First-principles data

Calculations on triclinic CoNi7Si8 (P-1) with r²SCAN (remark: without LO-TO splitting) yield a highest zone-center phonon frequency of 423 cm-1.

With r²SCAN+rVV10, we obtain for tetragonal Tl2BaSnTe4 (I-42m) (remark: has imaginary modes; without LO-TO splitting) a highest zone-center phonon frequency of 170 cm-1.

With r²SCAN+rVV10, we obtain for Ga2Te2S (Cc) (remark: without LO-TO splitting) a highest zone-center phonon frequency of 374 cm-1.

Calculations on tetragonal AgAuGa2Se4 (I-4) with r²SCAN+rVV10 (remark: has imaginary modes; without LO-TO splitting) yield a highest zone-center phonon frequency of 244 cm-1.

Calculations on RbSb2F7 (P21/c) with r²SCAN+rVV10 (remark: without LO-TO splitting) yield a highest zone-center phonon frequency of 571 cm-1.

With r²SCAN, we obtain for cubic NdAlO3 (remark: without LO-TO splitting) a highest zone-center phonon frequency of 712 cm-1.

Calculations on tetragonal YSi2 with r²SCAN (remark: without LO-TO splitting) yield a highest zone-center phonon frequency of 427 cm-1.

Calculations on BaSr2Cr2O8 (C2) with r²SCAN+U (remark: has imaginary modes; without LO-TO splitting) yield a highest zone-center phonon frequency of 865 cm-1.

With r²SCAN+U, we obtain for triclinic CaY2MoO6 (P1) (remark: without LO-TO splitting) a highest zone-center phonon frequency of 648 cm-1.

Calculations on orthorhombic La3NbO4Se2F2 (Pnma) with r²SCAN (remark: has imaginary modes; without LO-TO splitting) yield a highest zone-center phonon frequency of 843 cm-1.

Calculations on BaPd2S4 (P21/m) with r²SCAN (remark: without LO-TO splitting) yield a highest zone-center phonon frequency of 469 cm-1.

With r²SCAN+U, we obtain for LiFeSe4O10 (Pnc2) (remark: without LO-TO splitting) a highest zone-center phonon frequency of 906 cm-1.

Calculations on Ca3LaRhO6 (R-3c) with r²SCAN (remark: without LO-TO splitting) yield a highest zone-center phonon frequency of 573 cm-1.

With r²SCAN, we obtain for orthorhombic Ba3ZrF10 (Cmcm) (remark: without LO-TO splitting) a highest zone-center phonon frequency of 540 cm-1.

With r²SCAN, we obtain for Fe2Co3Ge (P-3m1) (remark: without LO-TO splitting) a highest zone-center phonon frequency of 269 cm-1.

With r²SCAN+rVV10, we obtain for Na3ErCl6 (P21/c) (remark: without LO-TO splitting) a highest zone-center phonon frequency of 281 cm-1.

Calculations on Ca3Mn2O7 (I4/mmm) with r²SCAN+U (remark: has imaginary modes; without LO-TO splitting) yield a highest zone-center phonon frequency of 727 cm-1.

With r²SCAN, we obtain for orthorhombic Na3Y(CO3)3 (Ama2) (remark: without LO-TO splitting) a highest zone-center phonon frequency of 1586 cm-1.

With r²SCAN, we obtain for cubic RhSbS (P213) (remark: without LO-TO splitting) a highest zone-center phonon frequency of 345 cm-1.

Calculations on monoclinic AgPtO2 (P2/m) with r²SCAN (remark: without LO-TO splitting) yield a highest zone-center phonon frequency of 643 cm-1.

With r²SCAN+rVV10, we obtain for tetragonal ordered Mg0.5Cd0.25Zn0.25Se (I-42m) (remark: without LO-TO splitting) a highest zone-center phonon frequency of 296 cm-1.

Calculations on double perovskite Sr2LaBiO6 with r²SCAN (remark: without LO-TO splitting) yield a highest zone-center phonon frequency of 625 cm-1.

With r²SCAN, we obtain for cubic Mn3AlC (Pm-3m) (remark: without LO-TO splitting) a highest zone-center phonon frequency of 698 cm-1.

With r²SCAN, we obtain for orthorhombic CaAg2 (Imma) (remark: without LO-TO splitting) a highest zone-center phonon frequency of 189 cm-1.